- wurtzite gallium nitride in P6_3mc, #186, nearest-neighbor Zn(Ga)–Mg(Ga) pair, charge -1, spin 1/2, about C1 symmetry, nucleus: Ga with 4 N at 1.93 to 1.95 Å, 3.64 Å from the atom with the most spin: PBEsol on HSE06 geometries (remark: the isotropic part lacks core polarization) gallium-69 contact hyperfine constant -21.9 MHz, ⁶⁹Ga anisotropic hyperfine parameter b (A∥ = a + 2b) 0.53 MHz
- beta-gallium(III) oxide in C2/m, #12, nearest-neighbor V(O)–Li(Ga) pair, charge +2, spin 1, on the Ga site with 4 O at a mean 1.84 Å and the O site with 3 Ga at a mean 1.91 Å, about Cs symmetry, nucleus: Ga with 4 O at 1.82 to 1.86 Å, 3.3 Å from the atom with the most spin: HSE06 (remark: the isotropic part lacks core polarization) gallium-69 contact hyperfine constant -20.4 MHz, ⁶⁹Ga anisotropic hyperfine parameter b (A∥ = a + 2b) 0.41 MHz